{"formula": "HfNbN2", "sg": "Pmma", "case": "neutral Nb vacancy, 32-atom cell, from the pure elements", "xc": "PET-MAD-S 1.6 (machine-learned potential)", "formation energy E_f [eV]": 2.01}
{"formula": "orthorhombic MgSiN2", "sg": "Pna21", "case": "neutral Si interstitial, 32-atom cell, from the pure elements", "xc": "LAK", "remark": "doubtful: it includes the strain energy of another functional's geometry", "formation energy E_f [eV]": 9.35}
{"formula": "Sc5InN6", "sg": "P2/m", "case": "neutral N vacancy (site 1 of 4), 24-atom cell, from the pure elements", "xc": "PET-OMat-S (machine-learned potential)", "formation energy E_f [eV]": 2.32}
{"formula": "ordered Sn0.5Ge1.5SiN4", "sg": "Pm", "case": "neutral Sn-on-Ge antisite (site 1 of 3), 42-atom cell, from the pure elements", "xc": "GGA-PBEsol", "formation energy E_f [eV]": 0.82}